DFT results

crystal & case & method & remark & result \\
\hline
otherwise clean InP(111)A with the 2×2 reconstruction & reaction C2H5* + H* → C2H6(g) (recombinative desorption) at two bonded surface atoms (In-C2H5 and P-H), 1.80 nm² cell & r2SCAN+rVV10 & - & Bader atomic charge Q(In) of the reacting atom in the transition-state structure 0.98 e; Bader atomic charge Q(P) of the reacting atom in the transition-state structure -0.70 e; Bader atomic charge Q(H) of the reacting atom in the transition-state structure 0.05 e; Bader atomic charge Q(C) of the reacting atom in the transition-state structure -0.32 e \\
InN(10-10) surface without adsorbates & reaction NH2N(CH3)2(g) → NH2* + N(CH3)2* (dissociative adsorption; NH2 goes to the In atom and N(CH3)2 to the N atom) at two bonded surface atoms (bare In and bare N), 1.61 nm² cell & r2SCAN+rVV10 & a carrier lies partly on the slab's underside & Bader atomic charge Q(In) of the reacting atom in the transition-state structure 1.54 e \\